HSE06 run on CaMnF6 (space group Fm-3m), Ga substituting for Mn, 1 in 4 finished: theoretical largest energy gap near the Fermi level = 4.751 eV, theoretical ε(lowest unoccupied) − ε(highest occupied) = 0.621 eV, total spin moment per cell = 10 μB, largest on-site spin moment = 2.855 μB
PBEsol run on scandium indium nitride (Sc2InN3) (space group Pmmm, no. 47), neutral N interstitial (N_i), 24-atom supercell (remark: doubtful: the moment doesn't fit the electron count, so bands are partly filled on this k-mesh) finished: total spin moment per cell = 0.794 μB, largest on-site spin moment = 0.133 μB
PBEsol run on ordered Sn0.5Si0.5 (space group P63/mmc, no. 194) finished: formation energy per atom = 0.10 eV/atom
HSEsol run on hafnium cobalt germanide (Hf2CoGe2) (space group P4/mbm, no. 127), (100) facet, film thickness 12.4 Å finished: theoretical bandgap energy = 0.00 eV
PBEsol run on intermetallic Au2AgZn (space group R-3m, no. 166) finished: volume = 16.2 Å^3/atom
HSE06 run on intermetallic RhPd4 (space group R-3m, no. 166), (10-11) facet, film thickness 7.1 Å (remark: doubtful: it includes the strain energy of another functional's geometry) finished: surface energy σ = 1.60 J/m2
optPBE-vdW run on strontium zinc gallium silicide (Sr2Zn3Ga4Si) (space group P-4m2, no. 115), neutral Ga vacancy (V_Ga) (site 3 of 3), 30-atom supercell, referenced to the pure elements (remark: doubtful: it includes the strain energy of another functional's geometry) finished: formation enthalpy = 0.83 eV
r2SCAN run on Bi4SiGeO10 (space group Cm, no. 8) finished: hole effective mass (harmonic mean over directions) = 1.427 m_0, optical transition energy (median) = 7.413 eV, energy relative to the composition-weighted average of Bi2SiO5 and Bi2GeO5 in their Cmc21 forms = 3.134 meV/atom
r2SCAN run on ZnIn2Se4 (space group I41/amd), Ga substituting for Zn, 1 in 4 finished: a = 7.930 Å, cell parameter along the c axis = 11.19 Å, average distance from the dopant site to its 4 nearest neighbors = 2.499 Å, atomic volume change ΔΩ/Ω0 = 0.966 %
HSE06 run on lanthanum palladium ruthenium germanide (La2Pd3RuGe4) (space group P-4m2, no. 115), neutral Ru-on-Pd antisite (Ru_Pd) (5-fold site), 30-atom supercell finished: density of states within about 0.4 eV of the Fermi energy = 0.381 states/eV per atom
PBEsol run on cesium vanadium fluoride (Cs2VF6) (space group Fm-3m, no. 225), substitutional Sb impurity at the vanadium site (Sb_V), substituted fraction x = 1/4 finished: substitutional energy = 3.73 eV
PBEsol run on L12 PdFe3 (space group Pm-3m, no. 221) finished: density of states within about 0.4 eV of the Fermi energy = 1.156 states/eV per atom, DOS spin polarization near EF = -47.79 %, largest on-site spin moment = 2.641 μB, MCA energy (positive for easy-axis anisotropy) = 0.000 meV/atom, MAE density (easy axis if positive) = 0.000 MJ/m³, orbital magnetic moment μL of the most magnetic species = 0.064 μB
EV93 run on intermetallic Mn5Ga6 (space group Immm, no. 71) finished: density of states within about 0.4 eV of the Fermi energy = 0.640 states/eV per atom, DOS spin polarization near EF = -37.44 %, largest on-site spin moment = 2.944 μB
HSE06 run on intermetallic CoAg2Cu3 (space group P-3m1, no. 164), (10-10) facet, film thickness 6.9 Å finished: E_vac − EF = 4.25 eV
rev-vdW-DF2 run on W2NbS4Te2 (space group Cm, no. 8) (remark: doubtful: it includes the strain energy of another functional's geometry) finished: formation energy per atom = -0.76 eV/atom
HSE06 run on α-VSr2O4 (space group I4/mmm, no. 139), substitutional Lu impurity at the Sr site (Lu_Sr), substituted fraction x = 1/10 finished: density of states within about 0.4 eV of the Fermi energy = 0.013 states/eV per atom, total spin moment per cell = 6 μB, largest on-site spin moment = 1.442 μB
HSE06 run on Mg6La2Ge3 (space group P-62m), (10-10) surface, 7.1 Å film (remark: doubtful: it includes the strain energy of another functional's geometry) finished: surface energy σ = 0.96 J/m2
OFR2 run on intermetallic Pt7In (space group Fm-3m, no. 225), substitutional Hg impurity at the In site (Hg_In), substituted fraction x = 1/4 finished: density of states within about 0.4 eV of the Fermi energy = 1.027 states/eV per atom
r2SCAN run on Ti15PtC10 (space group R3m) finished: density of states within about 0.4 eV of the Fermi energy = 0.521 states/eV per atom
v2-sregTM run on Ta2TiSi4Ge2 (space group P1, no. 1) finished: density of states within about 0.4 eV of the Fermi energy = 0.276 states/eV per atom
MACE-MPA-0 (machine-learned potential) run on ZnSe2 (space group Fm-3m) finished: volume = 21.9 Å^3/atom
HSE06 run on ordered Cd0.8Zn0.2S (space group Imm2, no. 44), (010) facet, film thickness 10.2 Å finished: average nearest-neighbor distance ⟨dNN⟩ = 2.436 Å, separation of the film's two opposite outermost atomic planes = 8.490 Å, shortest interatomic distance = 2.353 Å
PBEsol+SOC run on α-AlF3 (space group R-3c, no. 167), substitutional O impurity at the F site (O_F), substituted fraction x = 1/24 finished: total spin moment per cell = 1 μB, largest on-site spin moment = 0.710 μB, maximum on-site orbital magnetic moment (absolute value) = 0.004 μB
TASK run on HfSnS4 (space group P21/m) finished: hole effective mass (harmonic mean over directions) = 1.101 m_0